initially bare Si(100), with buckled dimers (p(2×2)), then modified (added H: 8.5 per nm²), recoil ejection of H from the surface, kick along the outward normal to the H atom, which has 1 H-Si bond to the surface and is outermost, 1.18 nm² cell at 0 K | r2SCAN molecular dynamics (remark: this method missed its lab check on differences between elements' cohesive energies; from the kinematics of one elastic head-on hit from behind, so not a sputtering threshold) | lowest helium ion kinetic energy that can impart the threshold recoil: 5.61 eV | lowest neon ion kinetic energy that can impart the threshold recoil: 19.9 eV | lowest argon ion kinetic energy that can impart the threshold recoil: 37.5 eV | lowest krypton ion kinetic energy that can impart the threshold recoil: 76.7 eV | lowest xenon ion kinetic energy that can impart the threshold recoil: 119 eV | electron beam energy at the knock-on threshold: 1.66 keV